Simulation summary

cubic cobalt silicide CoSi$_2$ [Fm$\bar{3}$m], randomly distributed substitutional Ge on Si sites, 18% of Si sites, equivalent to 12.1 per 100 total lattice sites by PBEsol => typical spacing from one germanium atom to the closest other germanium atom 2.73 Å, typical nearest-neighbor distance from Ge to Co 2.33 Å, typical nearest-neighbor distance from Ge to Si 2.67 Å, typical spacing from one cobalt atom to the closest other cobalt atom 3.73 Å, typical nearest-neighbor distance from Co to Si 2.28 Å, typical spacing from one silicon atom to the closest other silicon atom 2.64 Å
tetragonal molybdenum silicide MoSi$_2$ [I4/mmm], randomly distributed substitutional Ge on Si sites, 18% of Si sites, equivalent to 12.2 per 100 total lattice sites by PBEsol => typical spacing from one germanium atom to the closest other germanium atom 2.68 Å, typical nearest-neighbor distance from Ge to Mo 2.62 Å, typical nearest-neighbor distance from Ge to Si 2.62 Å, typical spacing from one molybdenum atom to the closest other molybdenum atom 3.19 Å, typical nearest-neighbor distance from Mo to Si 2.58 Å, typical spacing from one silicon atom to the closest other silicon atom 2.58 Å
orthorhombic nickel silicide NiSi [Pnma], randomly distributed substitutional Ge on Si sites, 12% of Si sites, equivalent to 6.2 per 100 total lattice sites by PBEsol => typical spacing from one germanium atom to the closest other germanium atom 3.19 Å, typical nearest-neighbor distance from Ge to Si 2.71 Å, typical nearest-neighbor distance from Ge to Ni 2.32 Å, typical spacing from one silicon atom to the closest other silicon atom 2.65 Å, typical nearest-neighbor distance from Si to Ni 2.27 Å, typical spacing from one nickel atom to the closest other nickel atom 2.64 Å